r²SCAN+rVV10 run on C4H4AlI3N2 (space group P-1, triclinic), in the C4H4GaI3N2 lattice (remark: doubtful) finished: hole effective mass mh* harmonically averaged over directions = 2.052 m_0